formula, symmetry, theory, remark, formation energy referenced to the P-3m1 phases of TaSe2 and TaTe2 [meV/atom]
Ta2Te3Se, P-3m1, DFT-r2SCAN, doubtful: it includes the strain energy of another functional's geometry, 6.120